{"formula": "hexagonal CuYbGe", "sg": "P63/mmc", "xc": "r²SCAN", "avg. Bader charge (Yb) [e]": 1.51, "avg. Bader charge (Cu) [e]": -0.45, "avg. Bader charge (Ge) [e]": -1.06}
{"formula": "tetragonal AlPd4Mg5", "sg": "P4/mmm", "xc": "r²SCAN", "avg. Bader charge (Mg) [e]": 1.58, "avg. Bader charge (Pd) [e]": -1.69, "avg. Bader charge (Al) [e]": -1.11}
{"formula": "orthorhombic PtRu5V6", "sg": "Cmmm", "xc": "r²SCAN", "avg. Bader charge (V) [e]": 1.14, "avg. Bader charge (Ru) [e]": -1.06, "avg. Bader charge (Pt) [e]": -1.52}
{"formula": "FeSi-type cobalt monogermanide", "xc": "r²SCAN", "avg. Bader charge (Co) [e]": -0.10, "avg. Bader charge (Ge) [e]": 0.10}
{"formula": "orthorhombic BaF2", "sg": "Pnma", "xc": "r²SCAN", "avg. Bader charge (Ba) [e]": 1.71, "avg. Bader charge (F) [e]": -0.85}
{"formula": "C10H9NO5S", "sg": "P-1", "xc": "r2SCAN+rVV10", "avg. Bader charge (C) [e]": 0.37, "avg. Bader charge (H) [e]": 0.10, "avg. Bader charge (O) [e]": -1.26, "avg. Bader charge (N) [e]": -1.42, "avg. Bader charge (S) [e]": 3.11}
{"formula": "AuCu3-type Sn3Pr", "xc": "r²SCAN", "avg. Bader charge (Pr) [e]": 1.37, "avg. Bader charge (Sn) [e]": -0.46}
{"formula": "monoclinic SrMo2O16P4", "sg": "P21/c", "xc": "r2SCAN+U", "avg. Bader charge (Sr) [e]": 1.75, "avg. Bader charge (Mo) [e]": 2.73, "avg. Bader charge (P) [e]": 3.89, "avg. Bader charge (O) [e]": -1.42}